Computed values

Compound & Symmetry & Theory & Remark & Result \\
\hline
monoclinic MgLiCsS$_2$ & C2/m & MACE-MPA-0 (machine-learned potential) & - & Hill shear modulus 16.00 GPa; Young's modulus (Voigt–Reuss–Hill average) 39.04 GPa; Poisson's ratio from the Hill-averaged bulk and shear moduli 0.220; polycrystalline longitudinal sound velocity 3.930 km/s; v$_t$ (polycrystal) 2.355 km/s; Θ$_D$ (elastic) 260.9 K \\
rhombohedral Al$_2$B$_2$P$_3$Sb & R3m & DFT-PBEsol & without LO-TO splitting & highest Γ-point phonon frequency 742 cm^-1 \\